[PBEsol] HfO8Si2Zr [C222] (remark: doubtful): m_e* = 1.17 mₑ
[PBE+D3] Al2AsSb [R3m], (0001) biaxial strain, ε_∥ = +1.5%, ε_⊥ = 0: wavenumber of the lowest-lying optical phonon at the Brillouin zone centre (negative if imaginary) = 62.41 cm^-1
[PBE] SSeSn2, ultrathin sheet, uniaxial Δa/a_0 = -1.2%, with a the shortest lattice vector (remark: doubtful): ionisation energy = 4.29 eV
[PBEsol] AlW2 [Fmmm]: wavenumber of the lowest-lying optical phonon at the Brillouin zone centre (negative if imaginary) = -74.65 cm^-1